Computed values

Mn at the Σ7 (321)/[-111] symmetric tilt GB in bcc Mo, areal solute density 1/0.93 nm⁻² by RPBE (remark: the same calculation in r2SCAN missed its lab check) → segregation energy from a substitutional site in bulk Mo (negative if bound) (most stable site) -0.63 eV